First-principles data

HSE gives As on Si's site next to a vacancy of Si in diamond cubic Si in Fd-3m (in its lowest form at each charge) a lowest principal value of the elastic dipole (positive if it expands the crystal) (charge 0) of -22.9 eV, a middle principal value of the elastic dipole (positive if it expands the crystal) (charge 0) of -5.4 eV and a highest principal value of the elastic dipole (positive if it expands the crystal) (charge 0) of 0.3 eV.
HSE gives O on N's site next to a vacancy of N in wurtzite GaN in P63mc (in its lowest form at each charge) (remark: not checked against measurements) a lowest principal value of the elastic dipole (positive if it expands the crystal) (charge 0) of -8.5 eV, a middle principal value of the elastic dipole (positive if it expands the crystal) (charge 0) of -6.4 eV and a highest principal value of the elastic dipole (positive if it expands the crystal) (charge 0) of 10.2 eV.
HSE predicts that Mg_Hf in m-hafnium dioxide (ground-state structure at each charge state q) (remark: not checked against measurements) has a lowest principal value of the elastic dipole (positive if it expands the crystal) (charge -2, Fermi level at the valence band top) of -1.9 eV, a middle principal value of the elastic dipole (positive if it expands the crystal) (charge -2, Fermi level at the valence band top) of -1.4 eV and a highest principal value of the elastic dipole (positive if it expands the crystal) (charge -2, Fermi level at the valence band top) of 7.3 eV.
r²SCAN gives Si on Al's site next to a vacancy of O in theta-Al2O3 in C2/m (in its lowest form at each charge) (remark: the supercell may bias an open shell's anisotropy; not checked against measurements) a lowest principal value of the elastic dipole (positive if it expands the crystal) (charge 0) of -10.7 eV, a middle principal value of the elastic dipole (positive if it expands the crystal) (charge 0) of -2.9 eV and a highest principal value of the elastic dipole (positive if it expands the crystal) (charge 0) of 2.0 eV.
DD-r2SCAN predicts that Arᵢ in 4H-carborundum (in the lowest-energy configuration along its migration path) (remark: not checked against measurements) has a lowest principal value of the elastic dipole (positive if it expands the crystal) (charge 0) of 16.0 eV, a middle principal value of the elastic dipole (positive if it expands the crystal) (charge 0) of 16.0 eV and a highest principal value of the elastic dipole (positive if it expands the crystal) (charge 0) of 54.4 eV.
HSE gives Fᵢ in zircon (ZrSiO₄) (in the lowest-energy configuration along its migration path) (remark: a rival form or path lies close; not checked against measurements) a lowest principal value of the elastic dipole (positive if it expands the crystal) (charge -1, Fermi level at the valence band top) of 1.9 eV, a middle principal value of the elastic dipole (positive if it expands the crystal) (charge -1, Fermi level at the valence band top) of 6.3 eV and a highest principal value of the elastic dipole (positive if it expands the crystal) (charge -1, Fermi level at the valence band top) of 6.9 eV.
HSE gives B on In's site next to a vacancy of In in zinc-blende InP in F-43m (in the lowest form on its migration path) (remark: the same calculation in r2SCAN missed its lab check) a lowest principal value of the elastic dipole (positive if it expands the crystal) (charge -3, Fermi level at the valence band top) of -25.2 eV, a middle principal value of the elastic dipole (positive if it expands the crystal) (charge -3, Fermi level at the valence band top) of -24.1 eV and a highest principal value of the elastic dipole (positive if it expands the crystal) (charge -3, Fermi level at the valence band top) of -20.1 eV.
HSE gives interstitial Be in diamond-cubic Ge in Fd-3m (in the lowest form on its migration path) (remark: the same calculation in r2SCAN missed its lab check) a lowest principal value of the elastic dipole (positive if it expands the crystal) (charge +2, Fermi level at the valence band top) of 4.3 eV, a middle principal value of the elastic dipole (positive if it expands the crystal) (charge +2, Fermi level at the valence band top) of 4.3 eV and a highest principal value of the elastic dipole (positive if it expands the crystal) (charge +2, Fermi level at the valence band top) of 7.6 eV.
r²SCAN predicts that Alᵢ in sinoite (disilicon dinitride oxide) (in the lowest-energy configuration along its migration path) (remark: not checked against measurements) has a lowest principal value of the elastic dipole (positive if it expands the crystal) (charge +1, Fermi level at the valence band top) of 4.1 eV, a middle principal value of the elastic dipole (positive if it expands the crystal) (charge +1, Fermi level at the valence band top) of 10.0 eV and a highest principal value of the elastic dipole (positive if it expands the crystal) (charge +1, Fermi level at the valence band top) of 10.3 eV.
RPBE gives W_Cu in theta-copper dialuminide in I4/mcm, #140 (remark: not checked against measurements) a lowest principal value of the elastic dipole (positive if it expands the crystal) of 4.8 eV, a middle principal value of the elastic dipole (positive if it expands the crystal) of 6.0 eV and a highest principal value of the elastic dipole (positive if it expands the crystal) of 6.0 eV.
r²SCAN predicts that Pt_Zr in monoclinic zirconium oxide (ground-state structure at each charge state q) (remark: not checked against measurements) has a lowest principal value of the elastic dipole (positive if it expands the crystal) (charge 0) of -9.6 eV, a middle principal value of the elastic dipole (positive if it expands the crystal) (charge 0) of 0.0 eV and a highest principal value of the elastic dipole (positive if it expands the crystal) (charge 0) of 5.1 eV.
r²SCAN gives C on N's site next to Ti on Al's site in wurtzite AlN in P63mc (in its lowest form at each charge) (remark: not checked against measurements) a lowest principal value of the elastic dipole (positive if it expands the crystal) (charge -1, Fermi level at the valence band top) of 2.6 eV, a middle principal value of the elastic dipole (positive if it expands the crystal) (charge -1, Fermi level at the valence band top) of 15.3 eV and a highest principal value of the elastic dipole (positive if it expands the crystal) (charge -1, Fermi level at the valence band top) of 17.6 eV.
r²SCAN gives the Ti_Ru–V_Ru complex in hcp ruthenium metal (in the lowest-energy configuration along its migration path) (remark: a rival form or path lies close; the same calculation in PBEsol missed its lab check) a lowest principal value of the elastic dipole (positive if it expands the crystal) of -5.9 eV, a middle principal value of the elastic dipole (positive if it expands the crystal) of -5.3 eV and a highest principal value of the elastic dipole (positive if it expands the crystal) of -2.1 eV.
HSE gives V_Ga in CuAu-I ordered As₂GaIn (ordered alloy, lowest-energy configuration for each charge state) (remark: not checked against measurements) a lowest principal value of the elastic dipole (positive if it expands the crystal) (charge -3, Fermi level at the valence band top) of -7.0 eV, a middle principal value of the elastic dipole (positive if it expands the crystal) (charge -3, Fermi level at the valence band top) of -7.0 eV and a highest principal value of the elastic dipole (positive if it expands the crystal) (charge -3, Fermi level at the valence band top) of -1.5 eV.
HSE gives Si_N in β-trisilicon tetranitride (ground-state structure at each charge state q) (remark: not checked against measurements) a lowest principal value of the elastic dipole (positive if it expands the crystal) (charge -1, Fermi level at the valence band top) of 3.7 eV, a middle principal value of the elastic dipole (positive if it expands the crystal) (charge -1, Fermi level at the valence band top) of 23.2 eV and a highest principal value of the elastic dipole (positive if it expands the crystal) (charge -1, Fermi level at the valence band top) of 30.6 eV.
r²SCAN predicts that Liᵢ in quartz (silicon dioxide) in P3₂21, #154 (ground-state structure at each charge state q) (remark: not checked against measurements) has a lowest principal value of the elastic dipole (positive if it expands the crystal) (charge +1, Fermi level at the valence band top) of 0.2 eV, a middle principal value of the elastic dipole (positive if it expands the crystal) (charge +1, Fermi level at the valence band top) of 0.9 eV and a highest principal value of the elastic dipole (positive if it expands the crystal) (charge +1, Fermi level at the valence band top) of 2.0 eV.